DFT results

LAK on r2SCAN geometries run on a-InGaZnO₄ (cooling rate 3 K/ps), O atom (bonded to 1 In, 1 Ga and 2 Zn; to 1 Ga and 2 Zn without the defect; 2.81 Å from the defect) at interstitial H (charge -1; as a hydroxyl; nearest metals Ga at 2.6 Å, Ga at 2.6 Å, Zn at 3.1 Å, Zn at 3.1 Å and Zn at 3.2 Å) (remark: such values missed their lab check; a learned potential made the glass; metals trap two of the electrons, and in HSE06 such forms are almost never as stable as charge +1; includes a lasting rearrangement of the glass; the sign means little, as η is near 1) finished: ¹⁷O quadrupolar coupling constant C_Q = 2.21 MHz
HSE06 on r2SCAN geometries run on amorphous InGaZnO_x (In/Ga/Zn molar ratio 1/1/4), O atom (bonded to 1 In, 1 Ga and 1 Zn; 3.83 Å from the defect) at interstitial H (charge +1; as a hydroxyl; nearest metals Ga at 2.4 Å, Zn at 2.6 Å, In at 2.6 Å, Ga at 3.1 Å and Ga at 3.5 Å) (remark: such values missed their lab check; a learned potential made the glass) finished: ¹⁷O quadrupolar coupling constant C_Q = 4.81 MHz
LAK on r2SCAN geometries run on amorphous InGaZnO_x (In/Ga/Zn molar ratio 1/1/2), O atom (bonded to 2 In, 1 Ga and 1 Zn; 3.25 Å from the defect) at an O vacancy (charge 0; the missing O was bonded to 1 In, 1 Ga and 2 Zn; nearest metals Zn at 1.6 Å, In at 1.9 Å, Zn at 2.3 Å, Ga at 2.5 Å and Zn at 3.2 Å) (remark: such values missed their lab check; a learned potential made the glass; it may ionize in a larger cell; includes a lasting rearrangement of the glass; the sign means little, as η is near 1) finished: ¹⁷O quadrupolar coupling constant C_Q = -2.64 MHz
LAK on r2SCAN geometries run on amorphous In-Ga-Zn oxide (In:Ga:Zn = 4:2:3), O atom (bonded to 1 Ga and 2 Zn; 2.69 Å from the defect) at an O vacancy holding one H (charge +1; as H on metal; the missing O was bonded to 2 In and 1 Zn; nearest metals In at 2.0 Å, Zn at 2.1 Å, In at 2.1 Å, Ga at 3.5 Å and In at 3.5 Å) (remark: such values missed their lab check; a learned potential made the glass; the sign means little, as η is near 1) finished: ¹⁷O quadrupolar coupling constant C_Q = -3.10 MHz
HSE06 on r2SCAN geometries run on amorphous InGaZnO_x (In/Ga/Zn molar ratio 3/1/2), O atom (bonded to 2 In, 1 Ga and 1 Zn at 1.85 to 2.34 Å), quenched structure 6, no defects (remark: such values missed their lab check; a learned potential made the glass) finished: ¹⁷O quadrupolar coupling constant C_Q = -2.24 MHz
r2SCAN with semicore states run on amorphous In-Ga oxide (In:Ga = 1:1), O atom (bonded to 1 In and 2 Ga at 1.86 to 2.18 Å), defect-free, quenched sample 4 (remark: such values missed their lab check; a learned potential made the glass) finished: ¹⁷O quadrupolar coupling constant C_Q = 6.65 MHz
r²SCAN run on amorphous InGaZnO_x (In/Ga/Zn molar ratio 10/1/1), O atom (bonded to 4 In; 2.85 Å from the defect) at an O vacancy (charge +2; the missing O was bonded to 2 In and 1 Zn; nearest metals In at 2.1 Å, Zn at 2.2 Å, In at 2.6 Å, In at 3.3 Å and In at 3.4 Å) (remark: such values missed their lab check; a learned potential made the glass; the sign means little, as η is near 1) finished: ¹⁷O quadrupolar coupling constant C_Q = -1.06 MHz, quadrupolar asymmetry = 0.90
r²SCAN run on amorphous InGaZnO_x (In/Ga/Zn molar ratio 2/1/2), O atom (bonded to 1 In, 2 Ga and 1 Zn; to 2 Ga and 1 Zn without the defect; 2.87 Å from the defect) at an O vacancy holding one H (charge -1; as H on metal; the missing O was bonded to 3 In and 1 Ga; nearest metals Ga at 1.6 Å, In at 2.2 Å, In at 2.4 Å, In at 2.5 Å and Ga at 3.4 Å) (remark: such values missed their lab check; a learned potential made the glass; it may ionize in a larger cell; metals trap two of the electrons, and in HSE06 such forms are almost never as stable as charge +1; includes a lasting rearrangement of the glass) finished: ¹⁷O quadrupolar coupling constant C_Q = 3.69 MHz, quadrupolar asymmetry = 0.64
HSE06 on r2SCAN geometries run on amorphous InGaZnO_x (In/Ga/Zn molar ratio 1/2/1), O atom (bonded to 3 Ga; 3.42 Å from the defect) at an O vacancy holding two H (charge +2; as one H on metal and a hydroxyl; the missing O was bonded to 1 In, 2 Ga and 1 Zn; nearest metals Ga at 1.7 Å, Ga at 2.2 Å, In at 2.4 Å, Zn at 2.5 Å and Zn at 3.6 Å) (remark: such values missed their lab check; a learned potential made the glass) finished: ¹⁷O quadrupolar coupling constant C_Q = 6.19 MHz
r²SCAN run on amorphous InGaZnO_x (In/Ga/Zn molar ratio 4/1/1), O atom (bonded to 2 In and 2 Zn; 2.87 Å from the defect) at an O vacancy holding one H (charge -1; as H on metal; the missing O was bonded to 3 In and 1 Zn; nearest metals Ga at 1.7 Å, In at 1.7 Å, In at 2.5 Å, In at 2.9 Å and Zn at 3.2 Å) (remark: such values missed their lab check; a learned potential made the glass; metals trap two of the electrons, and in HSE06 such forms are almost never as stable as charge +1) finished: ¹⁷O quadrupolar coupling constant C_Q = 2.44 MHz, quadrupolar asymmetry = 0.83
LAK on r2SCAN geometries run on amorphous InGaZnO_x (In/Ga/Zn molar ratio 1/3/2), O atom (bonded to 1 In, 1 Ga and 2 Zn; 2.70 Å from the defect) at interstitial H (charge -1; as H on metal; nearest metals Zn at 1.9 Å, In at 1.9 Å, Ga at 2.6 Å, In at 2.8 Å and Zn at 2.8 Å) (remark: such values missed their lab check; a learned potential made the glass; usually not the lowest form at this charge; includes a lasting rearrangement of the glass) finished: ¹⁷O quadrupolar coupling constant C_Q = 1.31 MHz